Calculations on Hg incorporated on the Zn sublattice (14-fold site) in Cu4Zn8Sn (space group C2/m) (substitution level 1/16) with SCAN+rVV10 yield a DOS within ~0.4 eV of E_F of 0.277 states/eV per atom. With DFT-LDA, we obtain for HfZn3Al2Ga (space group C2/m) a DOS within ~0.4 eV of E_F of 0.321 states/eV per atom. With BLYP, we obtain for SnSiGe2C (space group Cm) a DOS within ~0.4 eV of E_F of 0.126 states/eV per atom. Calculations on a neutral Mn antisite on the Hf site in HfNbMn2 (space group Fm-3m) (periodic cell with 32 atoms) with DFT (PBEsol) yield a DOS within ~0.4 eV of E_F of 0.826 states/eV per atom, a spin polarisation of the electronic states near the Fermi level of -28.70 % and a largest single-site spin moment (m_max) of 2.189 μ_B. With DFT (r2SCAN), we obtain for Cr3OsS4 (space group P-1) a DOS within ~0.4 eV of E_F of 0.486 states/eV per atom, a Hill-averaged shear modulus G_H of 89.44 GPa, a Young's modulus (Voigt–Reuss–Hill average) of 224.2 GPa, a Poisson's ratio ν_H in the Hill approximation of 0.254, a longitudinal wave speed c_L in a polycrystal of 6.186 km/s and a transverse acoustic velocity v_T in polycrystalline form of 3.555 km/s. With DFT (r2SCAN), we obtain for Ba3MgAg2 (space group P4/mmm) a DOS within ~0.4 eV of E_F of 0.868 states/eV per atom. With AM05, we obtain for C incorporated on the N sublattice in Zr3AlN2 (space group P63/mmc) (substitution level 1/12) a DOS within ~0.4 eV of E_F of 0.451 states/eV per atom. With DFT-LDA, we obtain for Lu substituting for Au in A15 V3Au (space group Pm-3n) (1 in 8) a DOS within ~0.4 eV of E_F of 1.392 states/eV per atom. Calculations on ZrTa7Co2Ni2 (space group Cmm2) with SOGGA11 yield a DOS within ~0.4 eV of E_F of 0.936 states/eV per atom. With DFT (PBEsol), we obtain for a neutral missing Fe atom (next to 2 Co and 6 Fe) in Fe8Co (space group I4/mmm) (periodic cell with 27 atoms) a DOS within ~0.4 eV of E_F of 0.945 states/eV per atom, a spin polarisation of the electronic states near the Fermi level of 14.84 %, a total spin magnetic moment of the cell of 56.84 μ_B and a largest single-site spin moment (m_max) of 2.473 μ_B. With DFT (r2SCAN), we obtain for MnFe (space group P-6m2) a DOS within ~0.4 eV of E_F of 1.124 states/eV per atom. Calculations on TiPt2Cu (space group P4/mmm) with DFT (PBEsol) yield a DOS within ~0.4 eV of E_F of 0.455 states/eV per atom.